First-principles data

ErNaO₂ (R-3m, no. 166) by DFT-r2SCAN -> energy offset between the first and second valence bands 0.00 eV
GaZn₂Y₃ (P-3m1, no. 164) by DFT-r2SCAN -> compression modulus 67 GPa